First-principles data

formula; space group; system; functional; remark; principal ⁸⁹Y hyperfine value (smallest in size) [MHz]; principal ⁸⁹Y hyperfine value (middle in size) [MHz]; principal ⁸⁹Y hyperfine value (largest in size) [MHz]
cubic Y2O3; Ia-3; Zn on Y's site, charge 0, spin 1/2, on the Y site with 6 O at a mean 2.28 Å, about C1 symmetry, nucleus: Y with 6 O at 2.22 to 2.33 Å, 2.33 Å from the atom with the most spin; HSE06; "a lower, rearranged state exists; the isotropic part lacks core polarization"; 5.88; 6.16; 6.38
wurtzite AlN; P6_3mc, hexagonal; yttrium-vacancy pair (Y_Al–v_N), charge 0, spin 1/2, about Cs symmetry, nucleus: Y with 4 N at 2.16 to 2.85 Å, part of the defect and with the most spin; HSE06; "hardly checked against measurements for such a metal; the orbital term is left out, and may be large; the isotropic part lacks core polarization"; -3.46; 4.03; -19.3